DFT results

Crystal & Symmetry & System & Functional & Remark & Result \\
\hline
hexagonal YNbN$_{2}$S & P$\bar{6}$m2, No. 187 & uniaxially strained by +1% along [0001] & PBEsol & - & average strain perpendicular to the loading direction -0.249 % \\
hexagonal RePt$_{9}$ & P$\bar{6}$m2, No. 187 & under 6 GPa pressure & LDA & - & length of lattice vector a 2.713 Å; c 22.64 Å; crystal density 22.35 g cm⁻³; mean NN distance 2.691 Å; minimum first-shell distance around Pt 2.639 Å; longest Pt bond length in the first coordination shell 2.790 Å \\
hexagonal Ti$_{3}$Hf$_{2}$CrN$_{6}$ & P$\bar{6}$, No. 174 & - & MACE-MPA-0 (machine-learned potential) & without LO-TO splitting & highest-frequency Γ mode without LO–TO splitting 600 cm⁻¹ \\
rhombohedral PbCd$_{3}$Te$_{4}$ & R3m, No. 160 & - & PBE & - & ΔH$_{f}$ -0.39 eV atom⁻¹ \\